First-principles data

KNaNb2O6 (Pm) was studied in PBEsol, where its calculated minimum direct band gap equals 2.296 eV.
Within HSE06, MgGa2SiAs4 (I-42m) is found to have a calculated minimum direct band gap of 1.573 eV.